1T-VTe2 (space group P-3m1), sheet, 1 layer by r2SCAN+rVV10 (remark: doubtful: it includes the strain energy of another functional's geometry) => formation energy per atom -0.35 eV atom⁻¹
LaYH₆O₆ (space group P-6) by LDA => formation energy per atom -2.26 eV atom⁻¹
Ga₃Al₅Sb₇As (space group P1) by r2SCAN => formation energy per atom -0.27 eV atom⁻¹
ordered Al₀.₇₅In₀.₂₅As (space group P-43m) by PBE+D3 => formation energy per atom -0.44 eV atom⁻¹
Pb₄TeSSe₂ (space group I4/mmm) by MACE-MPA-0 (machine-learned potential) => formation energy per atom -0.51 eV atom⁻¹
ZrVSi2 (space group Pmn21) by LDA => formation energy per atom -0.69 eV atom⁻¹
NaYO2 (space group R-3m) by MACE-MPA-0 (machine-learned potential) => formation energy per atom -2.92 eV atom⁻¹
BiSbS₃ (space group R3m), sheet, 1-layer by PET-OMat-S+D3(BJ) (machine-learned potential) => formation energy per atom -0.35 eV atom⁻¹
HfO2 (space group P42/nmc) by PBE (remark: doubtful: it includes the strain energy of another functional's geometry) => formation energy per atom -3.49 eV atom⁻¹; vs experiment: HfO2 (phase not stated): formation enthalpy -266 kcal/mol, or -3.84 eV/atom (298 K)
Zr₂TiN₃ (space group Immm) by PET-OMAD-S (machine-learned potential) => formation energy per atom -1.92 eV atom⁻¹
SnGe3O8 (space group P2/m) by revTPSS (remark: doubtful: it includes the strain energy of another functional's geometry) => formation energy per atom -1.68 eV atom⁻¹
AlSi₂TaO₈ (space group I-4m2) by LDA => formation energy per atom -3.16 eV atom⁻¹
wurtzite AlN (space group P6₃mc) by r2SCAN => formation energy per atom -1.63 eV atom⁻¹; vs experiment: formation enthalpy -76.1 kcal/mol (298 K, dissociation pressure)
YRe₂SiC (space group Cmcm) by PBE => formation energy per atom -0.47 eV atom⁻¹
WGeSi (space group Cmmm) by MACE-MPA-0 (machine-learned potential) => formation energy per atom -0.12 eV atom⁻¹
HfTaC2 (space group P4/mmm) by LDA (remark: doubtful: it includes the strain energy of another functional's geometry) => formation energy per atom -0.87 eV atom⁻¹
Ca₃Ag₃P₂As (space group P-62m) by r2SCAN (remark: doubtful: it includes the strain energy of another functional's geometry) => formation energy per atom -0.87 eV atom⁻¹
Sn₅SiGe₆ (space group P3m1) by LDA => formation energy per atom 0.11 eV atom⁻¹
ordered Hf₀.₇₅Ti₀.₂₅O₂ (space group Immm) by PBE (remark: doubtful: it includes the strain energy of another functional's geometry) => formation energy per atom -3.30 eV atom⁻¹
FeS (space group Pnma) by PBE => formation energy per atom -0.27 eV atom⁻¹; vs experiment: FeS (troilite, α, P-62c): formation enthalpy -23.9 kcal/mol, or -0.518 eV/atom
AlIn2GaTeSe3 (space group Cm) by PBE+D3(BJ) => formation energy per atom -0.46 eV atom⁻¹
SnGeSi4O12 (space group C2) by MACE-MPA-0 (machine-learned potential) => formation energy per atom -2.52 eV atom⁻¹
Ca₃La₃Cd₂ (space group R-3m) by PBE (remark: doubtful: it includes the strain energy of another functional's geometry) => formation energy per atom -0.07 eV atom⁻¹
Y₂BiO₂ (space group I4/mmm) by LDA (remark: doubtful: it includes the strain energy of another functional's geometry) => formation energy per atom -2.99 eV atom⁻¹
FeTi₂S₄ (space group C2/m) by SevenNet-0 (machine-learned potential) => formation energy per atom -1.16 eV atom⁻¹
MgZnGeO4 (space group C2/m) by r2SCAN => formation energy per atom -2.10 eV atom⁻¹
La2AlGaO6 (space group C2/m) by PBE => formation energy per atom -2.99 eV atom⁻¹
CoNiBr4 (space group C2/m) by PBE (remark: doubtful: it includes the strain energy of another functional's geometry) => formation energy per atom -0.51 eV atom⁻¹
In₆Ga₂P₆AsSb (space group Cm) by MACE-MPA-0 (machine-learned potential) => formation energy per atom -0.24 eV atom⁻¹
ZrV₂Si₆ (space group C222) by MS2 (remark: doubtful: it includes the strain energy of another functional's geometry) => formation energy per atom -0.32 eV atom⁻¹
ZrVB₄ (space group Immm) by PBEsol => formation energy per atom -0.84 eV atom⁻¹
Mg2ZnCd3O6 (space group Cm) by r2SCAN => formation energy per atom -1.82 eV atom⁻¹